Calculated properties

| Formula | Case | Functional | Remark | Result |
|---|---|---|---|---|
| gaseous RhOI2 | name: diiodooxorhodium | B2GP-PLYP-D3(BJ)//ωB97X-D3(BJ) | not checked against measurements; spin-contaminated; probably a little low, as the bonds to iodine come out too short | anion vertical detachment energy 4.16 eV |
| reaction Mo(CH2CHCH2)Cp(CO)2* → Mo(CH2CHCH)Cp(CO)2* + H* on Mo(110) precovered with 1.1 (Cp) per nm² | 1.75 nm² of surface per periodic cell | optB88-vdW//rev-vdW-DF2 | the same calculation in rev-vdW-DF2 missed its lab check on clean surfaces' barriers | energy of the transition state relative to the gas-phase reactant -4.19 eV; energy of the transition state less that on the clean surface, both relative to the gas -0.09 eV |
| Si(100) 2×1 with both atoms of every dimer bearing one H | etch step (*Si)2(*SiH)SiH + MeOH(g) → (*Si)2(*SiH)Si(OCH3) + H2(g) (MeOH replacing H), simulation cell with a 1.18 nm² cross-section parallel to the surface | HSE06-D3(BJ)//r2SCAN+rVV10 | not checked against measurements | adsorption energy before reaction (negative if bound) -0.28 eV; reaction energy (from the separated reactants to the separated products) -0.64 eV; reaction energy (from the separated reactants to the adsorbed products, before desorption) -0.71 eV; desorption energy of the gaseous product 0.08 eV |
| Pb(NH$_2$OH)(OH)(H$_2$O)$_4$⁺ (aq) | distorted pentagonal pyramidal, singlet, ligand bound by 1 amine N, protonated at O on N; ligand, in any protonation state: hydroxylamine | ωB97M-V/SMD//B3LYP-D4 with no outer waters | - | intrinsic atomic orbital charge on Pb 1.21 e; intrinsic atomic orbital charge on the NH2OH ligand 0.05 e; mean intrinsic atomic orbital charge per water ligand 0.08 e; intrinsic atomic orbital charge on the hydroxide ligand -0.57 e; intrinsic atomic orbital charge on the most positive H 0.425 e |
| hexagonal SiC (4H, P6₃mc) with 1.0×10²¹ Te atoms/cm³ occupying 2.08% of the Si positions | ordered array of neutral impurities on hexagonal (h) sites, 4 nearest-neighbor C, pure host's r2SCAN lattice, local symmetry 3m, spin-orbit coupling neglected | TASK on r2SCAN geometries | not checked against measurements; another form is close in energy, and other methods may prefer it; the conduction band edge is ill-defined | shift on doping of the lowest level into which the conduction band edge splits -1.290 eV; spectral weight of the lowest level into which the conduction band edge splits 11 %; shift on doping of the second-lowest level into which the conduction band edge splits -0.054 eV; spectral weight of the second-lowest level into which the conduction band edge splits 65 %; shift on doping of the third-lowest level into which the conduction band edge splits 0.071 eV; spectral weight of the third-lowest level into which the conduction band edge splits 18 % |
| dissociation of adsorbed CHCHC into adsorbed CCHC and H on O-precovered Rh(111) (7.9 O atoms per nm²) | 1.01 nm² of surface per periodic cell | harmonic transition-state theory on r2SCAN+rVV10//rev-vdW-DF2 | the same calculation in rev-vdW-DF2 missed its lab check on clean surfaces' barriers; the layer rearranges into a higher form than its reference, and a lower one may exist; the search may have missed a lower arrangement of the layer; the slab's lower magnetic state isn't used | log10 of the forward rate constant in s⁻¹ (200 °C) 3.4; log10 of the forward rate constant in s⁻¹ (300 °C) 5.1; log10 of the forward rate constant in s⁻¹ (400 °C) 6.3; log10 of the backward rate constant in s⁻¹ (300 °C, per site at unit coverages) 9.2 |
| gas-phase reaction e + Mg(SiH$_3$)Cl → SiH$_3$⁺ + MgCl + 2e | - | ωB97M-V//ωB97X-D3(BJ) | not checked against measurements | thermochemical threshold energy at 0 K 10.59 eV |
| reaction Al(CH2CHCH2)(N(CH3)2)2* → Al(CH2CHCH2)(N(CH3)2)* + N(CH3)2* on Al/Co-terminated CoAl(110) | - | rev-vdW-DF2 | - | Al-N distance in the transition state (breaking bond) 2.44 Å; magnitude of the transition state's imaginary frequency (rigid slab) 163 cm-1; net Bader charge on the adsorbate in the transition state -0.30 e; zero-point correction to the forward barrier -0.02 eV |
| a-InGaZnO (In:Ga:Zn = 2:2:1) | O atom (of a hydroxyl; neighbours Ga at 1.89 Å (which has 4 O), In at 2.17 Å (6 O); H at 0.994 Å; 0.99 Å from the defect) at interstitial H (charge +1; as a hydroxyl; nearest metals Ga at 2.4 Å, In at 2.5 Å, Ga at 2.7 Å, Ga at 2.8 Å and In at 3.2 Å) | r2SCAN | such values missed their lab check; a learned potential made the glass; the sign means little, as η is near 1 | quadrupole coupling C_Q of ¹⁷O 5.17 MHz; field-gradient asymmetry η 0.94 |
| FE ZrO$_2$(001) (Pca2_1) between Co-terminated CoSi$_2$(001) plates with no voltage across them | 8 cation planes thick, fluorite-type CoSi2 strained to fit the film, abrupt single-domain model, polarization counted from cubic fluorite, planes counted from the interface that the polarization points away from | r2SCAN+rVV10 | not checked against measurements | out-of-plane polar cation-anion offset in cation plane 2 0.36 Å; out-of-plane polar cation-anion offset in cation plane 3 0.36 Å; out-of-plane polar cation-anion offset in cation plane 4 0.37 Å; out-of-plane polar cation-anion offset in cation plane 5 0.37 Å; out-of-plane polar cation-anion offset in cation plane 6 0.38 Å; out-of-plane polar cation-anion offset in cation plane 7 0.40 Å |
| isolated neutral Ne–Zn atom pair | unrestricted formalism, lowest electronic state obtained | scalar-relativistic r2SCAN | - | net number of unpaired spins (2.8 Å apart) 0.00; net number of unpaired spins (3 Å apart) 0.00 |
| model SiOCH: methylated a-SiO$_2$, 2.8 Si-CH$_3$ nm⁻², 1.4 OH nm⁻² | acetone adsorbed, 10 Pa gas pressure, 1.45 nm² cell | transition-state theory on ωB97M-V//r2SCAN+rVV10 | not checked against measurements; one patch of a glass that a learned potential made; the slab may have a lower form | log10 of the equilibrium fractional coverage by the intact molecule, ignoring reactions (250 °C) -5.3 |